- CsLuCdTe3 (Cmcm): r²SCAN shear modulus 13 GPa, Young's modulus 32 GPa
- zabuyelite (Li2CO3) (C2/c): r²SCAN energy of formation -2.02 eV/atom; vs measured: formation enthalpy = -2.097 eV/atom
- MgBe2Te3 (100) (Cmc21): r2SCAN+rVV10 ionization energy 5.95 eV
- Heusler Co2FeSn (110): RPBE (remark: on (110), nearest to Co) barrier to splitting gaseous H2 in RPBE 0.18 eV, transition-state energy for splitting H2 in RPBE 0.18 eV
- CdZn4Se4S (Imm2): r²SCAN volume 23.2 Å³/atom
- NaYbS2 (R-3m), (10-17) surface: r2SCAN+rVV10 surface energy 0.68 J/m2
- Lu3Pd2Ga9 (Immm): PBEsol shear modulus 54 GPa, Young's modulus 137 GPa
- Na2InAlTe4 (I-4), (102) surface: r2SCAN+rVV10 surface energy 0.40 J/m2
- Cu16Al15SbSe16S16 (C2): HSEsol energy of formation -0.84 eV/atom
- Y7V8AsO32 (100) (I-4): r²SCAN (remark: perhaps lowered by a distortion) surface energy 1.20 J/m2
- lanthanum iron garnet (La3Fe5O12): r²SCAN density 5.72 g/cm³, energy above competing phases 5 meV/atom, cohesive energy 5.97 eV/atom
- PdTe5 (110) (P2/m): r²SCAN surface energy 0.19 J/m2
- Ti3P-type Ta3Ge (110): PBEsol surface energy 2.17 J/m2
- Fe2Co (Cmcm): r²SCAN bulk modulus 194 GPa
- Cs2SiAs2 (Ibam): rev-vdW-DF2 density 4.18 g/cm³, energy above competing phases -95 meV/atom
- Ta2VC3 (C2/m): r²SCAN bulk modulus 295 GPa
- La4Pd3Sn (Pmm2), Si interstitial defect (Si_i): r²SCAN (remark: with one Pd atom pushed out of its site, with the framework broken) binding energy of one added Si atom 0.48 eV
- Cu4Zn3Ga2 (R-3m): r2SCAN+rVV10 energy of formation -0.10 eV/atom
- VS2 (R3m): r2SCAN+rVV10 exfoliation energy 22.1 meV/Å², exfoliation energy without the dispersion term 3.96 meV/Å²
- Pd7WSe16 (R-3): r2SCAN+rVV10 shear modulus 28 GPa, Young's modulus 78 GPa
- K3BiSe3 (P213): HSE06 theoretical band gap 2.87 eV
- KAg2TaSe4 (Ama2): DD-RSH-CAM with spin-orbit coupling theoretical excess of the least direct gap over the band gap by DD-RSH-CAM 0.00 eV
- Sc2Mg2Ni (I4/mmm): r²SCAN theoretical band gap 0.00 eV
- SiSe (Cmc21): rev-vdW-DF2 energy of formation -0.26 eV/atom
- Mg3MnTe4 (P-4m2): r²SCAN net moment 0.00 μB/atom
- Ga2GeTe (I-42d): HSE06 with spin-orbit coupling where it matters, at 300 K density-of-states mass of the holes in HSE06 0.28 mₑ
- Bi(N3)3 (R-3): r2SCAN+rVV10 volume 13.6 Å³/atom
- SrLaNi8B2 (11-22) (P6/mmm), no spin: r²SCAN work function 3.43 eV
- Sc2SnO2 (I4/mmm): r2SCAN+rVV10 theoretical band gap 0.00 eV
- Al4GeO8 (C2/m): r²SCAN net moment 0.00 μB/atom
- RbSnF3 (R-3), (0001) surface: r2SCAN+rVV10 (remark: about 0.8 eV less on a face of like energy) semilocal electron affinity 1.29 eV, semilocal ionisation energy 5.44 eV
- GaAlSb2 (11-20) (R3m): HSE06, as a correction to r2SCAN+rVV10 ionisation energy by HSE06 4.95 eV, electron affinity by HSE06 at the most stable face 3.74 eV